Q: What does PET-OMat-S (machine-learned potential) give for GaIn₂NAs₂ [Imm2]?
A: The Voigt–Reuss–Hill shear modulus is 31.02 GPa and the E_Hill is 80.34 GPa.

Q: What does PET-OMat-S (machine-learned potential) give for zirconium titanium oxide (ZrTiO₄) [P4̄m2] (at a pressure of 10 GPa)?
A: The lowest zone-center optical phonon frequency (negative if imaginary) is -132.0 1/cm.

Task: estimate the GGA-PBE result for barium zirconium tantalum oxide (Ba₂ZrTaO₆) [P4/mmm].
Answer: E_f -3.07 eV atom⁻¹

Q: What does GGA-PBEsol give for Mg₃S₂Se [P3m1]?
A: The density ρ is 2.524 g cm⁻³, the mean distance to the closest neighbouring atom is 2.465 Å, the a-axis lattice constant is 4.065 Å, the unit-cell edge length c is 19.86 Å and the Mg-site bond length averaged over the 4 nearest neighbours is 2.488 Å.

Q: What does GGA-PBE give for strontium ruthenium bismuth oxide (Sr₂RuBiO₆) [P4/mmm] (remark: doubtful: it includes the strain energy of another functional's geometry)?
A: The E_f is -1.65 eV atom⁻¹.

Q: What does PET-MAD-S 1.6 (machine-learned potential) give for lutetium scandium tantalum selenide (LuScTa₂Se₈) [Cm]?
A: The volume per atom is 27.2 Å3/atom.

Q: What does GGA-PBEsol give for Fe₃Co₁₀Pt intermetallic [P3m1] ((0001)-plane biaxial strain: +2%)?
A: The volume per atom is 11.3 Å3/atom.

Task: estimate the r²SCAN result for titanium niobium nitride (TiNb₂N₃) [P4/mmm].
Answer: volume per atom 10.4 Å3/atom

Q: What does PET-OMat-S (machine-learned potential) give for zinc tin hydride (ZnSnH₆) [Imma]?
A: The lowest zone-center optical phonon frequency (negative if imaginary) is -78.10 1/cm.

Q: What does GFN1-xTB (tight binding) give for HfSi₅N₈ [I4̄] (same cell size and shape as GeSi₅N₈)?
A: The computed band gap Eg is 2.07 eV.

Task: estimate the r²SCAN result for manganese zirconium oxide (MnZr₂O₅) [Cmcm].
Answer: net spin moment 0.00 μ_B/atom

Task: estimate the TASK result for MgPbSSe [Pmm2].
Answer: computed band gap Eg 1.79 eV

Q: What does GGA-PBEsol give for fcc Pd?
A: The elastic tensor component C44 is 76.34 GPa, the Voigt-Reuss-Hill Poisson ratio ν_VRH is 0.380, the longitudinal wave speed cL in a polycrystal is 4.755 km s⁻¹, the aggregate shear-wave velocity VS is 2.094 km s⁻¹ and the Debye characteristic temperature from elastic data is 288.3 K.
When it is measured, the C44 is 71.37 GPa (single crystal, 293 K, ultrasonic), the Poisson's ratio is 0.39 (fcc), the longitudinal speed of sound is 4540 m/s (fcc, 293 K), the transverse speed of sound is 1900 m/s (fcc) and the Debye temperature is 275 K (fcc, calorimetric, approximate).

Q: What does GW (G0W0@LDA) give for t-HfO₂?
A: The computed lowest direct bandgap is 6.678 eV.
Experiment gives HfO2 (phase not stated) a smallest direct gap of 5.9 eV.

Q: What does GGA-PBEsol give for a 2D slab of hafnium platinum selenide (HfPt₃Se₈) (ε_biax = +1.6% in plane)?
A: The ΔE vs. the undeformed cell is 4.259 meV atom⁻¹ and the average in-plane stress σ2D (+ tensile, − compressive) is 1.199 N/m.

Task: estimate the GGA-PBEsol result for scandium gallium aluminum nitride (Sc₄GaAl₃N₈) [Pm] (uniaxially strained by -1% along [100]).
Answer: a-axis lattice constant 6.006 Å, b 3.053 Å, unit-cell edge length c 9.167 Å, density ρ 4.620 g cm⁻³, mean distance to the closest neighbouring atom 2.078 Å and shortest Al nearest-neighbour distance 1.989 Å

Q: What does GGA-PBEsol give for Pt₃Au intermetallic [Pm3̄m] (remark: without LO-TO splitting)?
A: The highest Γ-point phonon frequency is 193 1/cm.

Task: estimate the GGA-PBE result for gallium aluminum oxide (GaAl₃O₆) [Cm] ((100)-plane biaxial strain: +1%).
Answer: a-axis lattice constant 11.98 Å, b 3.014 Å, unit-cell edge length c 5.779 Å, density ρ 4.047 g cm⁻³, mean distance to the closest neighbouring atom 1.818 Å and shortest Ga nearest-neighbour distance 1.962 Å

Q: What does revPBE give for Zn2HfSnO6 [R3] (remark: doubtful: it includes the strain energy of another functional's geometry)?
A: The E_f is -1.91 eV atom⁻¹.

Task: estimate the PET-OMAD-S (machine-learned potential) result for tantalum tin selenide (TaSnSe₄) [P2/m] (remark: doubtful: it includes the strain energy of another functional's geometry).
Answer: E_f -0.55 eV atom⁻¹

Task: estimate the r²SCAN result for HfZr3O8 [P-4m2] (+0.8% uniaxial strain along [110]).
Answer: a-axis lattice constant 3.603 Å, unit-cell edge length c 10.41 Å, density ρ 7.125 g cm⁻³, mean distance to the closest neighbouring atom 2.073 Å, shortest Zr nearest-neighbour distance 2.076 Å and longest center-to-vertex distance in the Zr coordination polyhedron 2.077 Å

Q: What does GGA-PBE give for a sheet of VSSe (+0.5% biaxial strain in its plane)?
A: The net spin moment is 0.19 μ_B/atom.

Task: estimate the PET-OMat-S (machine-learned potential) result for copper tungsten oxide (CuWO₃) [Pm3̄m] (same cell size and shape as LiWO₃).
Answer: lowest zone-center optical phonon frequency (negative if imaginary) -81.75 1/cm

Q: What does GGA-PBE give for TiSiO4 [F-43m] (on the lattice of ZrSiO4)?
A: The Voigt-Reuss-Hill Poisson ratio ν_VRH is 0.279, the longitudinal wave speed cL in a polycrystal is 8.044 km s⁻¹, the aggregate shear-wave velocity VS is 4.453 km s⁻¹ and the Debye characteristic temperature from elastic data is 514.4 K.